Calculated properties

| Crystal | Theory | Remark | Result |
|---|---|---|---|
| interface of AlP0.0625As0.9375 with Ga0.9375Al0.0625As on GaAs(001) | HSE06+SOC | - | CBM of the second layer relative to the first layer -0.033 eV; VBM of the first layer relative to the second layer -0.580 eV; calculated band gap of the first layer 1.987 eV; calculated band gap of the second layer 1.373 eV |
| Fm-3m PbS(100) on Fm-3m HfO2(111) | r²SCAN+rVV10 | - | interfacial work of separation 0.53 J/m2; minimum atom–atom distance between film and substrate 2.56 angstrom; interfacial dipole energy -0.76 eV |
| Ru (0001) on a Ni2B (112) (CuAl2 structure) substrate | r²SCAN+rVV10 | - | interfacial work of separation 4.80 J/m2; work of adhesion (limited to the metal's work of cohesion) 4.80 J/m2; contact angle θ 61 degrees; interfacial distance 1.76 angstrom |
| Pt3Sn(111) on V2O5(001) (shcherbinaite structure) | r²SCAN+rVV10 with HSE06 band edges | - | electron injection barrier 0.54 eV |
| Zr5Si3/Si (100), with segregated Sn | DFT (r2SCAN) | - | interface energy per unit area 0.92 J/m2 |
| vertical In2Se3-tet/PtS2 heterostructure of monolayers | r²SCAN+rVV10 with HSE06 band edges | - | CBM of the top layer relative to the bottom layer 0.248 eV |
| Na2PtO2 (001) on ZrMo2O8 (001) | r²SCAN+rVV10 with HSE06 band edges | - | VBM of the film relative to the substrate 3.16 eV; CBM of the film relative to the substrate 2.02 eV |
| Pnma CaZrO3(010) on F-43m GaP(110) | r²SCAN+rVV10 with HSE06 band edges | - | VBM of the film relative to the substrate -3.13 eV; CBM of the film relative to the substrate 0.29 eV |
| monolayer WSe2 on TiS2 | r²SCAN+rVV10 | - | unrelaxed work of adhesion 0.301 J/m2; interlayer distance 3.333 angstrom; contact work function 5.932 eV; vacuum level with the sheet relative to that without it -0.569 eV |
| Nd2O2S (01-11)/InGaSb2 (100) [zincblende (110)] | r²SCAN+rVV10 | - | interfacial work of separation 0.37 J/m2; minimum atom–atom distance between film and substrate 2.27 angstrom; interfacial dipole energy -0.74 eV |
| CuZn (110) on a NiSi (111) (MnP structure) substrate | r²SCAN+rVV10 | - | interfacial work of separation 2.93 J/m2; work of adhesion (limited to the metal's work of cohesion) 2.93 J/m2; contact angle θ 36 degrees; interfacial distance 1.52 angstrom |
| K2HgO2 (001) on SrCaSi (001) | r²SCAN+rVV10 with HSE06 band edges | - | VBM of the film relative to the substrate -2.86 eV; CBM of the film relative to the substrate -0.42 eV |
| crystalline ScWN2/amorphous ZrO2 interface, with 7 O/nm² at the interface | DFT (r2SCAN) | a learned potential made the glass | electrode work function (WF) after interface cleavage 4.470 eV |
| Cr2AlC (0001)/trigonal GeO2 (10-11) | r²SCAN+rVV10 | - | minimum atom–atom distance between film and substrate 1.89 angstrom; interfacial dipole energy 0.31 eV |
| Ba3V2O8 (01-12) on AlInP2 (100) [zincblende (110)] | r²SCAN+rVV10 with HSE06 band edges | - | VBM of the film relative to the substrate -3.30 eV; CBM of the film relative to the substrate -0.14 eV |
| Pnma PtSi(011) on P42/mnm SnO2(101) | r²SCAN+rVV10 | - | minimum atom–atom distance between film and substrate 1.61 angstrom; interfacial dipole energy -0.55 eV |